Simulation summary

At the r2SCAN+rVV10 with PBEsol's Born charges and ε∞ level, a perovskite SrTiO3/CaTiO3 (110) superlattice (1 and 3 cation planes in turn, stress-free, space group Pcc2, pseudocubic axes a ≤ b, single domain at 0 K and fixed strain) (remark: this method missed its lab check; the cell is polar, so this may be a frozen ferroelectric's response; omits the quantum motion that keeps real SrTiO3 non-polar) shows a lowest principal static permittivity of 49.6, a middle principal static permittivity of 164 and a highest principal static permittivity of 167.

According to LDA, the 8-formula-unit BaTiO3 perovskite supercell with 2 Na substituted for Ba and 2 Nb for Ti (one quasirandom supercell, unstressed, monoclinic Cm, pseudocubic a ≤ b ≤ c, single domain at T = 0 K under constant strain) (remark: the same calculation in r2SCAN+rVV10 missed its lab check; the cell is polar, so this may be a frozen ferroelectric's response) has a lowest principal static permittivity of 45.7, a middle principal static permittivity of 105 and a highest principal static permittivity of 186.

According to PBEsol, Mg-doped rock-salt SrO (2 Mg replacing Sr in 16 formula units) (one quasirandom supercell, unstressed, monoclinic Cm, pseudocubic a ≤ b ≤ c, single domain at T = 0 K under constant strain) (remark: the same calculation in r2SCAN+rVV10 missed its lab check; a very soft mode makes the permittivity uncertain along one axis; the cell is polar, so this may be a frozen ferroelectric's response) has a lowest principal static permittivity of 18.9, a middle principal static permittivity of 20.1 and a highest principal static permittivity of 67.1.

At the r2SCAN+rVV10 with PBEsol's Born charges and ε∞ level, rock-salt-structured MgO with 2 Hf-for-Mg substitutions and 2 Mg vacancies among 16 formula units (lowest-energy arrangement found, stress-free relaxation, SG C2/m, pseudocubic axes chosen so a ≤ b ≤ c, single domain at 0 K with strain fixed) (remark: this method missed its lab check; r2SCAN+rVV10 misses the rise in permittivity seen in real (Be,Mg)O films) shows a lowest principal static permittivity of 9.62, a middle principal static permittivity of 12.8 and a highest principal static permittivity of 14.1.

According to LDA, perovskite SrTiO3 with 2 Ba for Sr and 2 Zr for Ti in 8 formula units (one quasi-random cell, stress-free, space group Cc, pseudocubic axes a ≤ b ≤ c, single domain at 0 K and fixed strain) (remark: the same calculation in r2SCAN+rVV10 missed its lab check; the cell is polar, so this may be a frozen ferroelectric's response; omits the quantum motion that keeps real SrTiO3 non-polar) has a lowest principal static permittivity of 52.8, a middle principal static permittivity of 95.0 and a highest principal static permittivity of 101.

At the PBEsol level, Ruddlesden-Popper Sr5Ti4O13 with 2 Sr replaced by La and 2 Ti replaced by Sc per 2 formula units (lowest-energy arrangement found, stress-free relaxation, SG P-1, a ≤ b per the ideal Ruddlesden-Popper cell, single domain at 0 K with strain fixed) (remark: the same calculation in r2SCAN+rVV10 missed its lab check) shows a lowest principal static permittivity of 32.4, a middle principal static permittivity of 96.8 and a highest principal static permittivity of 146.

According to PBEsol, perovskite LaLuO3 ((111) film at +2% biaxial strain, space group P21/c, pseudocubic axes a ≤ b ≤ c, single domain at 0 K and fixed strain) (remark: not checked against measurements) has a lowest principal static permittivity of 27.5, a middle principal static permittivity of 31.0 and a highest principal static permittivity of 37.3.

According to PBEsol, the 8-formula-unit SrTiO3 perovskite supercell with 4 Bi substituted for Sr and 4 Sc for Ti (one SQS cell, fully relaxed to zero stress, Cc symmetry, pseudocubic axes with a ≤ b ≤ c, single domain at 0 K, constant strain) (remark: the same calculation in r2SCAN+rVV10 missed its lab check; the cell is polar, so this may be a frozen ferroelectric's response; omits the quantum motion that keeps real SrTiO3 non-polar) has a lowest principal static permittivity of 29.0, a middle principal static permittivity of 42.5 and a highest principal static permittivity of 61.3.

According to r2SCAN+rVV10 with PBEsol's Born charges and ε∞, 2 Ti_Mg + 4 Li_Mg in 16-formula-unit rock-salt MgO (lowest-energy arrangement found, stress-free relaxation, SG C2/m, pseudocubic axes chosen so a ≤ b ≤ c, single domain at 0 K with strain fixed) (remark: this method missed its lab check; r2SCAN+rVV10 misses the rise in permittivity seen in real (Be,Mg)O films) has a lowest principal static permittivity of 13.6, a middle principal static permittivity of 13.7 and a highest principal static permittivity of 16.1.

According to LDA, an anatase TiO2/HfO2 (100) superlattice (3 and 1 cation planes in turn, stress-free, space group P21/m, the ideal anatase cell's axes, single domain at 0 K and fixed strain) (remark: the same calculation in r2SCAN+rVV10 missed its lab check) has a lowest principal static permittivity of 23.6, a middle principal static permittivity of 55.3 and a highest principal static permittivity of 71.0.

At the r2SCAN+rVV10 with PBEsol's Born charges and ε∞ level, perovskite KNbO3 ((111) film at -2% biaxial strain, space group R3m, pseudocubic axes a ≤ b ≤ c, single domain at 0 K and fixed strain) (remark: this method missed its lab check; the cell is polar, so this may be a frozen ferroelectric's response) shows a lowest principal static permittivity of 38.7, a middle principal static permittivity of 58.1 and a highest principal static permittivity of 58.1.

According to LDA, the 8-formula-unit perovskite SrZrO3 cell containing 2 Ga in place of Zr and 1 vacant O site (lowest-total-energy arrangement found, relaxed lattice and positions, Amm2, c ≥ b ≥ a pseudocubic, uniform single domain at 0 K, cell held fixed) (remark: the same calculation in r2SCAN+rVV10 missed its lab check; the cell is polar, so this may be a frozen ferroelectric's response; its symmetry isn't settled) has a lowest principal static permittivity of 22.8, a middle principal static permittivity of 32.9 and a lower bound on the highest principal static permittivity of 40.